| crystal | symmetry | case | method | remark | result |
|---|---|---|---|---|---|
| (0 0 1)-oriented BaPdSn surface | No. 198 | film thickness 14.2 Å | r2SCAN | - | density of states within about 0.2 eV of the Fermi energy 0.487 states/eV per atom |
| YPtPdIn | - | (110)-oriented film, ~12 Å thick | HISS | - | density of states within about 0.2 eV of the Fermi energy 0.434 states/eV per atom |
| (11-20)-oriented Zr3Ta2AlC2 surface | No. 156 | film thickness 6.3 Å | r2SCAN | - | density of states within about 0.2 eV of the Fermi energy 0.665 states/eV per atom |
| (1 0 0)-oriented Hf2ZrNi surface | No. 62 | film thickness 8.8 Å | WC | - | density of states within about 0.2 eV of the Fermi energy 1.083 states/eV per atom |
| (1 1 0)-oriented FeRh2Al3 surface | No. 123 | film thickness 8.3 Å | PBEsol | - | density of states within about 0.2 eV of the Fermi energy 0.723 states/eV per atom; spin polarization P close to the Fermi level -58.44 %; highest spin moment of any atom 2.020 μ_B |
| (1 1 0)-oriented La4YSe5 surface | No. 139 | film thickness 6.0 Å | r2SCAN | - | density of states within about 0.2 eV of the Fermi energy 0.401 states/eV per atom |
| WNi3 | P63/mmc | (0001) surface, 4.2 Å film | TM | - | density of states within about 0.2 eV of the Fermi energy 0.730 states/eV per atom |
| Hf2NiGe2 | C2/m | (001) surface, 8.5 Å film | r2SCAN | - | density of states within about 0.2 eV of the Fermi energy 0.921 states/eV per atom |
| NbRu5Si4 | P4/mmm | (110) surface, 4.1 Å film | PBEsol | - | density of states within about 0.2 eV of the Fermi energy 0.818 states/eV per atom |
| (10-10)-oriented Li2IrSi3 surface | No. 194 | film thickness 12.9 Å | BLYP | - | density of states within about 0.2 eV of the Fermi energy 0.253 states/eV per atom |
| Ti2W3 | - | (0001)-oriented film, parent-cubic {111} orientation, with a thickness of about 9 Å | r2SCAN | - | density of states within about 0.2 eV of the Fermi energy 1.224 states/eV per atom |
| ZrCoGe | P4/nmm | - | WC | - | density of states within about 0.2 eV of the Fermi energy 0.902 states/eV per atom |
| IrSn2 | - | (311)-oriented film, t ≈ 8 Å, outermost Sn atoms replaced with Ge | BEEF-vdW | - | density of states within about 0.2 eV of the Fermi energy 0.615 states/eV per atom |
| SrRuGa | - | (101) film, about 8 Å thick (on the ordered crystal's own axes) | MS-PBEl | doubtful | density of states within about 0.2 eV of the Fermi energy 0.506 states/eV per atom |
| FeRhPd | No. 129 | - | PBEsol | - | density of states within about 0.2 eV of the Fermi energy 1.068 states/eV per atom; spin polarization P close to the Fermi level 2.18 %; highest spin moment of any atom 2.794 μ_B |
| (10-10)-oriented TiNi3Zn2 surface | No. 164 | film thickness 7.1 Å | BEEF-vdW | - | density of states within about 0.2 eV of the Fermi energy 0.758 states/eV per atom |
| (11-20)-oriented LaIrAs2 surface | No. 166 | film thickness 4.1 Å | HSE06 | - | density of states within about 0.2 eV of the Fermi energy 0.479 states/eV per atom |
| Zr2PtSi2 | Immm | (100) surface, 3.8 Å film | r2SCAN | doubtful | density of states within about 0.2 eV of the Fermi energy 0.926 states/eV per atom |
| (11-20)-oriented Ti4Co3Pd surface | No. 166 | film thickness 4.2 Å | r2SCAN | doubtful | density of states within about 0.2 eV of the Fermi energy 0.694 states/eV per atom; spin polarization P close to the Fermi level 1.05 %; highest spin moment of any atom 1.192 μ_B |
| (1 1 0)-oriented ScPt2Si surface | No. 63 | film thickness 6.9 Å | mBEEF | - | density of states within about 0.2 eV of the Fermi energy 0.529 states/eV per atom |
| (10-10)-oriented V2W surface | No. 164 | film thickness 7.3 Å | PBEsol | - | density of states within about 0.2 eV of the Fermi energy 1.275 states/eV per atom |
| (1 1 0)-oriented Hf3Zn2 surface | No. 123 | film thickness 4.6 Å | PBEsol | - | density of states within about 0.2 eV of the Fermi energy 1.219 states/eV per atom |
| Y3Zn2Ga | - | (110)-oriented film, t ≈ 8 Å, outermost Ga atoms replaced with In | r2SCAN | - | density of states within about 0.2 eV of the Fermi energy 0.725 states/eV per atom |
| (10-11)-oriented La2Al2Se surface | No. 166 | film thickness 14.9 Å | HSE06 | - | density of states within about 0.2 eV of the Fermi energy 0.406 states/eV per atom |
| (11-20)-oriented La2CuZnSi2 surface | No. 187 | film thickness 4.2 Å | PBEsol | - | density of states within about 0.2 eV of the Fermi energy 0.875 states/eV per atom |
| (1 0 0)-oriented Mn3Ga2Al2 surface | No. 12 | film thickness 12.1 Å | LDA | - | density of states within about 0.2 eV of the Fermi energy 0.707 states/eV per atom; spin polarization P close to the Fermi level -33.89 %; highest spin moment of any atom 3.591 μ_B |
| AuAg | No. 187 | - | WC | - | density of states within about 0.2 eV of the Fermi energy 0.288 states/eV per atom; average band velocity magnitude at E_F 12.99 10⁵ m/s |
| (1 0 0)-oriented ZrAsS surface | No. 71 | film thickness 8.9 Å | r2SCAN+SOC | - | density of states within about 0.2 eV of the Fermi energy 0.118 states/eV per atom |
| SrZnGa | No. 44 | - | PBEsol | - | density of states within about 0.2 eV of the Fermi energy 0.470 states/eV per atom; G_VRH 30.64 GPa; E_Hill 75.08 GPa; isotropic Poisson ratio (VRH) 0.225; longitudinal wave velocity of the polycrystalline aggregate 3.989 km/s; aggregate shear-wave velocity V_S 2.375 km/s |
| corundum-type titanium sesquioxide | - | - | PBEsol | - | density of states within about 0.2 eV of the Fermi energy 0.555 states/eV per atom |
| (0 0 1)-oriented SrZn surface | No. 62 | film thickness 6.2 Å | r2SCAN+D3(BJ)-ATM | doubtful | density of states within about 0.2 eV of the Fermi energy 0.675 states/eV per atom |
| (1 0 0)-oriented Ta3Mo surface | No. 11 | film thickness 10.6 Å | rev-vdW-DF2 | - | density of states within about 0.2 eV of the Fermi energy 1.046 states/eV per atom |